a learned potential, on a structure that the potential relaxed and DFT didn't gives CaPtAl4Si2 (R-3m) a volume by a learned potential, on a structure that it relaxed and DFT didn't of 19.33 Å³ per atom, a formation energy by a learned potential, on a structure that it relaxed and DFT didn't of -0.549 eV per atom and an energy above rivals by a learned potential, on a structure that it relaxed and DFT didn't of 2 meV per atom.